First-principles data

ordered HgSe0.5Te0.5 (P3m1) by PBE0 (remark: doubtful: the cells may be in different spin or electronic states, so their differences needn't come from the stated change) → computed band gap 0.64 eV
HgCdSb (F-43m) by LDA (remark: without LO-TO splitting) → top optical phonon 101 cm⁻¹
LaScBr4Cl2 (Pm), +1.5% [001] uniaxial strain by PW91 → mean electron mass 1.88 electron masses
ordered Sc0.6In0.4N (C2/m), +1% [001] uniaxial strain by GGA-PBEsol → longest distance from Sc to its first shell of neighbours 2.300 Å, mean transverse strain -0.198 %